Calculated properties

We ran PBEsol on ZrCdNAs (space group R3̄m) and found that its volume is 17.3 Å³/atom.